Simulation summary

formula  symmetry  method  total magnetic moment per atom [Bohr magnetons per atom]
orthorhombic CoBeB  Cmcm  PBE  0.08